Simulation summary

Sn-doped polar orthorhombic HfO2 (Pca2₁) with Sn on 6.25% of cation sites, (111) thin film, in-plane biaxial strain -2%, one Hf30Sn2O64 quasirandom supercell, homogeneous ferroelectric switching along the Pbcm path in which O²⁻ penetrates the cation planes by HSE06 on r2SCAN+rVV10 geometries (remark: not checked against measurements) => polarization switching barrier 174.2 meV per formula unit
aluminum nitride, Be_Al–O_N complex, charge 0, atom: Be with 3 N at 1.72 Å, part of the defect by r2SCAN ΔSCF (remark: such values missed their lab check, which had only other elements) => Be 1s binding energy minus that of beryllium substituting for aluminum in charge state -1 0.89 eV
Ir(PF3) adsorbed on an IrSi(011) slab (axes b < a < c), Si-terminated and precovered with 10.2 P per nm², slab area 1.57 × 10⁻¹⁴ cm² per cell by r2SCAN+rVV10//rev-vdW-DF2 (remark: the same calculation in rev-vdW-DF2 missed its lab check on clean surfaces) => formation energy (reference phases: Ir(s), HF(g), PH3(g), H2(g)) -3.17 eV, change in adsorption energy relative to the clean surface (positive = weaker binding) -0.41 eV
InAl3As4 (space group P-43m), vanadium (V, which isn't a vacancy) on Al's site, an ordered alloy by r2SCAN with HSE06 band edges (remark: this method missed its lab check) => maximum stable charge state 1 e, lowest stable charge state -1 e
tetragonal (P42/nmc) ZrO2 with Mg on 3.12% of the cation sites and Ta on 6.25% of the cation sites, stress-free, one quasi-random Zr29Ta2MgO64 cell by DFT (PBEsol) (remark: the same calculation in r2SCAN+rVV10 missed its lab check) => relative energy (polar Pca2_1 phase = 0) 26.7 meV per formula unit
Cu cluster with 3 atoms on θ-TaN(0001), the next N sites being fully occupied by NH, unreacted on the surface by RPBE (remark: the same calculation in r2SCAN+rVV10 missed its lab check; another search's cluster is lower in this method; rests on an intact structure that is metastable against reacting with the surface; an idealized termination) => ΔE(upright or heaped − flat-lying) -2.07 eV
a-InZnO (In:Zn = 1:1), In atom (bonded to 6 O at 2.12 to 2.42 Å), defect-free quenched configuration #5 by LAK on r2SCAN geometries (remark: such values missed their lab check, which had only other elements; a learned potential made the glass) => ¹¹⁵In C_Q -58 MHz
amorphous SiO2 with 4.1 OH per nm², band of the O-H stretch of weakly hydrogen-bonded OH bonded to Si (one mode per cell) at the reacting site before the step O-H* + O-HfI3* → (O)2HfI2* + HI (earlier: HfI4 binds at O-H and loses I as HI), 1.5 nm² cell by rev-vdW-DF2 (remark: such values missed their lab check in r2SCAN+rVV10; one small patch, and a learned potential made the glass) => harmonic frequency 3497 cm^-1
non-crystalline Ga2O3, Ga atom (neighbours O at 1.86, 1.95, 1.97 and 2.09 Å; H at 1.65 Å; nearest metal Ga at 2.95 Å; 1.65 Å from the defect) at an O vacancy holding one H (charge +1; as H on metal; the missing O was bonded to 3 Ga; nearest metals Ga at 1.9 Å, Ga at 2.1 Å, Ga at 2.1 Å, Ga at 3.0 Å and Ga at 3.2 Å) by r2SCAN meta-GGA (remark: such values missed their lab check; a learned potential made the glass) => ⁷¹Ga QCC (C_Q) -15.4 MHz, electric field gradient asymmetry parameter 0.32
cubic indium sesquioxide, point defect N_O, total spin moment of 1 μB in the 0 charge state and 0 μB in the -1 charge state by HISS (remark: such values missed their lab check) => relaxation energy in charge state 0, from the equilibrium geometry of charge state -1 1.13 eV, HR factor, q = 0, starting at the q = -1 geometry 34, effective phonon energy ħΩ in charge state 0, along the 0/-1 configuration coordinate 30 meV, relaxation energy in charge state -1, from the equilibrium geometry of charge state 0 1.31 eV, HR factor, q = -1, starting at the q = 0 geometry 32, effective phonon energy ħΩ in charge state -1, along the 0/-1 configuration coordinate 38 meV
ordered Hf0.5Zr0.5O2 (space group P-1, #2), point defect Cu_Hf, alloy with ordered site occupancies by HSE06 hybrid DFT (remark: a further charge may be stable; this method missed its lab check) => maximum stable charge state 1 e
ferroelectric orthorhombic (Pca2_1) Hf0.5Zr0.5O2 with 3.12% uncompensated oxygen vacancies (per O site), (111) epitaxial film, 0% biaxial strain, alloy modeled by one Hf16Zr16O62 SQS, polarization reversal of 32 formula units along the lowest path found without constraints by DFT-LDA (remark: not checked against measurements; a path that begins at a vacancy wasn't tried) => polarization switching barrier 51.7 meV per formula unit
low-density amorphous structure of InGaZnO4 at 5.53 grams per cubic centimetre, O atom (neighbours In at 2.15 Å (which has 5 O), In at 2.21 Å (5 O), In at 2.28 Å (5 O), In at 2.28 Å (5 O)), defect-free quenched configuration #8, spectral broadening 1 eV, measured ZnO peak used as the energy calibration standard by r2SCAN with a full core hole (remark: not checked against measurements; a learned potential made the glass) => O K-edge XAS peak cross-section (1st of 3 peaks) 0.90 Mb, σ_abs at O K-edge peak 2 of 3 0.82 Mb, O K-edge absorption cross section at the 3rd of 3 peaks 0.47 Mb
bare β-Si3N4 (0001) surface, surface Si atom (bonded to 4 N; 0.5 Å below the adsorbate-free surface's top heavy atom) beside reacted CHF3 (split into CHF (on N) and 2 × F (on Si)), adsorbed at a surface density of 0.67 × 10¹⁴ per cm² by r2SCAN ΔSCF on r2SCAN+rVV10 geometries (remark: its lab check passed, but had no case like this; the surface is metastable, as it has a lower form; other products may be lower; less sure, as electrons probably drifted into a level that the hole pulls down) => Si 2p3/2 binding energy (referenced to the vacuum level of the adsorbate-free surface, calibrated to one measured line) 108.15 eV, XPS chemical shift of Si 2p3/2 from the substrate component 1.34 eV, final-state term of ΔE_B(Si 2p3/2) relative to the substrate peak -0.67 eV
gaseous CH3Br, name: bromomethane by binary-encounter-Bethe (BEB) theory on G0W0 levels//ωB97X-D3(BJ) (remark: not checked against measurements) => electron-impact total ionization cross section (TICS) at 100 eV 7.12 Å², electron-impact total ionization cross section (TICS) at 200 eV 5.40 Å², electron-impact total ionization cross section (TICS) at 500 eV 3.06 Å², electron-impact total ionization cross section (TICS) at 1000 eV 1.82 Å²
H transfer from adsorbed HCOOH to adsorbed acac, giving Hacac* + HCOO*, on Pt(111), Hacac: acetylacetone (enol), acac: acetylacetonate by optB88-vdW//rev-vdW-DF2 (remark: the same calculation in rev-vdW-DF2 missed its lab check) => E_act vs. separately adsorbed reactants 0.02 eV